Computed values

r2SCAN+rVV10 run on freestanding (001)-oriented Hf0.5Zr0.5O2 thin film 6 cation layers thick, cut from the ferroelectric orthorhombic Pca2_1 phase, polar axis c, Hf and Zr in alternate planes, 1×2 cell, with 2 × (OH⁻ added on the positive face and H⁺ added on the negative face), doped with 2 N for O and 1 O vacancy per 53 Å² cell, dopants in the outermost cation layer at the polarization's negative face (remark: not checked against measurements; includes a lasting rearrangement of the host; sensitive to the arrangement of H; the k-mesh can miss a band edge) finished: ionisation potential at the positive polar surface = 6.46 eV, IP on the negative side of the polarization = 6.55 eV, electron affinity (positive polarization face) = 2.65 eV, electron affinity (negative polarization face) = 2.74 eV, computed energy gap (counting any surface states) = 3.8 eV
r2SCAN+rVV10 run on (In, Li) co-doped anatase TiO2 (2 In_Ti + 2 Li_i in 8 f.u.), most stable configuration found, fully relaxed cell, P1 symmetry, ideal anatase axes with a ≤ b (remark: not checked against measurements) finished: lattice parameter a = 3.896 Å, length of lattice vector b = 3.944 Å, lattice constant c = 9.666 Å, V/f.u. = 37.13 Å^3, largest deviation of α, β or γ from 90° = 0.7 °
HSE run on anatase TiO2 (space group I41/amd), iron at the titanium position, charge +1, spin 3/2, about D2d symmetry, nucleus: Ti with 6 O at 1.88 to 2.01 Å, 3.04 Å from the atom with the most spin, mean of 4 alike (remark: not checked against measurements; a lower, rearranged state exists) finished: ⁴⁷Ti QCC = 7.11 MHz, EFG asymmetry (V_xx − V_yy)/V_zz = 0.07
r²SCAN run on zinc-doped GaAs (F-43m) with a dopant concentration of 3.4×10²⁰ atoms/cm³ (1.56% of the gallium replaced), without spin-orbit coupling, periodic arrangement of neutral dopant atoms, undoped bulk r2SCAN cell dimensions (remark: not checked against measurements) finished: E_VBM − E_F (pristine host, rigid bands, equal hole concentration) = 0.143 eV, electronic density of states at E_F from the undoped band structure, held rigid with the same number of valence band holes = 3.7e+21 per eV per cm³
HSE06 on r2SCAN geometries run on single interstitial Li atom in a-Zn2SiO4, +1 charge state, Fermi level at the middle of the gap, averaged over supercells using the most stable site in each (remark: not checked against measurements; a learned potential made the glass) finished: solution energy relative to a free Li atom = -4.58 eV
r²SCAN run on cubic Ge (space group Fd-3m), relaxed [111] tensile loading at a fixed hydrostatic pressure of 4 GPa, with the pressurized crystal as the stress and strain reference finished: true stress in tension at 15% strain = 17.5 GPa, true stress in tension at 17.5% strain = 18.2 GPa, true stress in tension at 20% strain = 18.4 GPa, true stress in tension at 22.5% strain = 18.2 GPa, true stress in tension at 25% strain = 17.7 GPa
r2SCAN+rVV10 run on Ru(acac)3 adsorbed on β-Si3N4(0001) with 6.0 F and 6.0 NH per nm², adsorbed without dissociation, 0.67/nm² finished: closest-contact distance between adsorbate C and surface F atoms not bonded to each other = 2.77 Å, largest Δr(Ru–O) upon adsorption = 0.025 Å
HSE06+rVV10 on r2SCAN+rVV10 geometries run on one Rh atom on free-standing pristine monolayer h-BN, at 2% biaxial tension (remark: not checked against measurements) finished: ΔE‡ for passage through the sheet, relative to the landing site = 6.17 eV
HSE06 on r2SCAN geometries run on non-crystalline In–Ga–Zn oxide with [In]:[Ga]:[Zn] = 1:4:1, Ga atom (bonded to 4 O; 3.66 Å from the defect) at an O vacancy (charge 0; the missing O was bonded to 1 In and 1 Ga; nearest metals Ga at 1.6 Å, In at 1.7 Å, Ga at 2.8 Å, Zn at 3.0 Å and Ga at 3.7 Å) (remark: such values missed their lab check; a learned potential made the glass) finished: ⁷¹Ga quadrupolar coupling constant C_Q = -13.0 MHz
ωB97M(2)//PBE0-D3(BJ) run on the gas-phase reaction ZrCl3(OMe) → ZrHCl3 + HCHO (remark: not checked against measurements) finished: ΔH_298K for the reaction = 294.4 kJ/mol
PBEsol + dilute-defect thermodynamics run on tetragonal Al3Ti (space group I4/mmm), Al-rich by 0.2 at.%, D0_22 phase (remark: the same calculation in r2SCAN missed its lab check on diffusion in compounds) finished: Q_eff (E_f + E_m) for diffusion via Ti interstitials, ⊥ c, 300 °C = 6.20 eV
ωB97M-V//ωB97X-D3(BJ) run on gas-phase reaction HN(CH3)2 + cyclo[OSiH2OSiH2] → CH3N(CH3)SiH2OSiH2OH, second reactant: a molecular model of a siloxane ring of two Si; surface modeled: silica (remark: not checked against measurements) finished: 298 K reaction enthalpy = -88.8 kJ/mol, Gibbs free energy of reaction at 100 °C and 1 bar = -40.8 kJ/mol, Gibbs free energy of reaction at 200 °C and 1 bar = -26.9 kJ/mol, Gibbs free energy of reaction at 300 °C and 1 bar = -13.1 kJ/mol, Gibbs free energy of reaction at 400 °C and 1 bar = 0.7 kJ/mol
PW6B95-D3(BJ)//ωB97X-D3(BJ) run on WOCl4 + BCl3 → W(BCl2O)Cl5 (addition, gas phase) (remark: not checked against measurements) finished: 298 K reaction enthalpy = -31.2 kJ/mol
HSE06-D3(BJ)//r2SCAN+rVV10 run on bare (10-10) surface of wurtzite ZnO, reaction Zn* + 2 HCl(g) + NH3(g) → Zn vacancy holding 2 H + ZnCl2(NH3)(g) at a top Zn atom (originally bonded to 3 O), A = 1.34 nm² per surface cell (remark: not checked against measurements) finished: overall reaction energy per removed atom = -2.11 eV
RPBE run on Si at the coincidence interface of Ir(111) with O-terminated α-quartz SiO2(0001), one solute atom per 0.83 nm², matched at 13:4 surface cells, rotated by 13.9°, SiO2 strained by -0.4% and -0.4% (remark: the same calculation in r2SCAN missed its lab check; an idealized interface, with no sites tried inside the SiO2; the partner has distorted; a lower, rearranged form isn't counted; the fracture surfaces are metastable; the bare oxygen-rich face may have a lower form) finished: Rice-Wang strengthening energy per solute atom (positive = strengthening, negative = embrittling), solute remaining on the Ir surface = 1.81 eV
r2SCAN+rVV10//rev-vdW-DF2 run on RhCl(CO)2 adsorbed on the Rh(111) surface precovered with 6.0 × 10^14 CH3/cm², lateral cell area: 1.01 nm² (remark: the same calculation in rev-vdW-DF2 missed its lab check on clean surfaces; the search may have missed a lower arrangement of the layer; the slab's lower magnetic state isn't used) finished: adsorption energy, with more negative values meaning stronger binding = -3.58 eV, ΔE_ads relative to the clean surface (positive = weaker adsorption) = 0.56 eV
HSE run on polar Pca2₁ phase of ZrO2 with 12.5 cat.% Sc and compensating vacancies on 3.12% of O sites, zero stress, single Zr28Sc4O62 SQS, single domain, axis 1 ∥ long axis, axis 3 ∥ P (fluorite reference) (remark: not checked against measurements; the polar phase is strongly distorted; functionals disagree widely) finished: piezoelectric coefficient e33 = -0.30 C/m²
r2SCAN+rVV10//rev-vdW-DF2 run on AlBr2I on the γ-TiAl(110) surface terminated by Al (remark: the same calculation in rev-vdW-DF2 missed its lab check on binding energies; the slab's lower magnetic state isn't used) finished: harmonic Gibbs free energy of adsorption at 10 Pa and 200 °C = -0.94 eV, harmonic Gibbs free energy of adsorption at 10 Pa and 300 °C = -0.67 eV, harmonic Gibbs free energy of adsorption at 10 Pa and 400 °C = -0.41 eV
r²SCAN run on orthorhombic Mo2C (space group Pbcn), nickel interstitial (remark: not checked against measurements) finished: heat of solution of Ni from bulk nickel = 3.13 eV
LDA run on wurtzite Al0.67Sc0.33N with C and O substituting for 2.08% and 2.08% of the anions, respectively, cell and ions relaxed to zero stress, single Al32Sc16CN46O SQS cell (remark: the same calculation in r2SCAN+rVV10 missed its lab check) finished: ε∞ (E ⊥ c) = 5.39, ion-clamped dielectric constant parallel to c = 5.77
r²SCAN run on a-InGaZnO4, O atom (bonded to 1 In and 3 Zn; to 1 In and 2 Zn without the defect; 2.60 Å from the defect) at interstitial H (charge -1; as H on metal; nearest metals Zn at 1.8 Å, Ga at 1.8 Å, In at 2.1 Å, In at 2.7 Å and Zn at 3.1 Å) (remark: not checked against measurements; a learned potential made the glass; usually not the lowest form at this charge; without the cell's charged background, about 0.2 eV higher per unit of positive charge; with the core hole its sign may differ) finished: initial-state chemical shift of the O 1s binding energy from its mean in the defect-free film = -0.75 eV, ΔE_B(O 1s, initial state) with respect to the same site in the defect-free cell = -0.07 eV
r²SCAN run on non-crystalline In–Ga–Zn oxide with [In]:[Ga]:[Zn] = 2:1:1, O atom (bonded to 2 In and 2 Zn; 3.37 Å from the defect) at interstitial H (charge -1; as H on metal; nearest metals Ga at 1.8 Å, In at 2.1 Å, Zn at 2.6 Å, Zn at 2.7 Å and In at 3.0 Å) (remark: not checked against measurements; a learned potential made the glass; usually not the lowest form at this charge; without the cell's charged background, about 0.2 eV higher per unit of positive charge; with the core hole its sign may differ) finished: initial-state chemical shift of the O 1s binding energy from its mean in the defect-free film = -0.20 eV, ΔE_B(O 1s, initial state) with respect to the same site in the defect-free cell = 0.02 eV
LAK on r2SCAN geometries run on non-crystalline In–Ga–Zn oxide with [In]:[Ga]:[Zn] = 10:1:1, O atom (bonded to 4 In; 2.99 Å from the defect) at an O vacancy holding two H (charge +2; as one H on metal and a hydroxyl; the missing O was bonded to 2 In, 1 Ga and 1 Zn; nearest metals In at 2.1 Å, Zn at 2.2 Å, In at 2.2 Å, Ga at 2.4 Å and Ga at 3.7 Å) (remark: such values missed their lab check; a learned potential made the glass) finished: C_Q (e²qQ/h) of ¹⁷O = 1.78 MHz
LDA on r2SCAN+rVV10 geometries run on vacant O site at the 180° domain wall lying in the (100) plane of the polar o-phase (Pca2₁) of Hf0.5Zr0.5O2, with the tetragonal pattern reversed and the polar layers in register, cations ordered in planes that alternate along c, charge 0, defect at (0.25, 0.25, 0.25) of the non-polar parent's cell, 4-fold O site, one defect per 51 Å² of wall (remark: not checked against measurements) finished: E_bind (defect–wall, positive when attractive) = 0.105 eV, absolute difference in defect energy between the two domains = 0.037 eV
r2SCAN+rVV10 run on 2H-WSe2 (space group P63/mmc), Mn on W's site finished: unpaired electron count at charge 0 = 1, unpaired electron count at charge -1 = 2, unpaired electron count at charge -2 = 3, on-site magnetic moment of Mn in the 0 charge state, integrated over the PAW sphere = 2.44 Bohr magnetons, on-site magnetic moment of Mn in the -1 charge state, integrated over the PAW sphere = 2.52 Bohr magnetons, on-site magnetic moment of Mn in the -2 charge state, integrated over the PAW sphere = 3.24 Bohr magnetons
r²SCAN run on W at the Mo(110)/N-terminated wurtzite AlN(000-1) coincidence interface, one solute per 0.84 nm² of interface, lattice-matched at 6:5 surface cells with a 19.5° twist, mismatch strain of 1.4% and -0.6% taken up by AlN (remark: this method missed its lab check; an idealized interface, with no sites tried inside the AlN; includes a transfer of charge that parted faces wouldn't have) finished: Δ(2γ_int) per solute atom in the Rice-Wang model, solute on the AlN fracture surface (negative = embrittling) = -1.77 eV, ΔW_sep/A, solute on the AlN fracture surface = -0.34 J m-2
r²SCAN run on tetragonal TiTaN2 (space group I41/amd), ruthenium diffusion by exchange with a vacancy, ordered alloy, substitutional on the N site, paired with a N vacancy finished: q_Bader(Ru) at the transition state = -1.20 e, magnetic moment of Ru at the transition state = 0.0 Bohr magnetons, relaxation volume at the saddle point = 16.7 Å^3, nearest ruthenium-nitrogen distance at the transition state = 2.02 Å, nearest ruthenium-titanium distance at the transition state = 2.27 Å, nearest ruthenium-tantalum distance at the transition state = 2.39 Å
r2SCAN+rVV10 run on zinc blende Al0.67Sc0.33N co-doped with 2.08% Ca and 2.08% Hf on the cation sites, cell and ions relaxed to zero stress, single Al30Sc16HfCaN48 SQS cell finished: mean Bader charge on Al atoms = 2.48 e, mean Bader charge on Sc atoms = 1.86 e, mean Bader charge on Ca atoms = 1.41 e, mean Bader charge on Hf atoms = 2.30 e, mean Bader charge on N atoms = -2.25 e
one-shot HSE06 on r2SCAN+rVV10 orbitals and geometries run on free-standing ZrO2 slab (parent phase: tetragonal P42/nmc, orientation: (110), cation layers: 8), orientation given in the axes of a 3.6 × 3.6 × 5.2 Å cell, both faces clean (remark: not checked against measurements) finished: parent-crystal ΔE vs. bulk monoclinic (P21/c) = 96.6 meV per cation
RPBE//rev-vdW-DF2 run on reaction Al(N(CH3)2)I* → Al(N(CH3)2)* + I* on Al-terminated θ-CuAl2(001) (remark: this method puts whole depositions too far uphill) finished: reaction energy for separately adsorbed reactants and products = 0.49 eV
rev-vdW-DF2 run on TiCl3* on TiSi2(131) (C54 phase, Si/Ti termination, cell with a < b < c) (remark: this method missed its lab check) finished: adsorption energy, with more negative values meaning stronger binding = -4.41 eV, formation energy relative to Ti(s), HCl(g) and H2(g) = -7.08 eV
PBE0-D3(BJ)/SMD//B3LYP-D4 run on borosilicate glass B-O scission by H3PO4 (aqueous, cluster model B(OH)F-OSi(OH)3), 1 M etchant, 3 more waters treated explicitly, associative channel (remark: this method missed its lab check) finished: ΔG of the reactant complex vs. separated reactants (25 °C) = 11.6 kJ/mol, Gibbs free energy at 25 °C of adduct intermediate Int1 referenced to the infinitely separated reactants = -8.3 kJ/mol, free energy of the second transition state (2 hydrogen transfers) with respect to the isolated reactants at 25 °C = 30.4 kJ/mol, ΔG(IM2) relative to isolated reactants (adduct, T = 25 °C) = 28.7 kJ/mol, Gibbs free energy change from the isolated reactants to transition state 3 (boron–oxygen bond scission) at 25 °C = 39.3 kJ/mol, free energy of the product complex with respect to the isolated reactants at 25 °C = 15.8 kJ/mol